GaAl2B3P6 in P3m1, No. 156 by r²SCAN (remark: doubtful: the result may have an error that comes from the set-up or the analysis) -> avg. 1NN shell distance (P site) 2.160 Å
InGaBP3 in Cm by GGA-PBE -> avg. 1NN shell distance (P site) 2.287 Å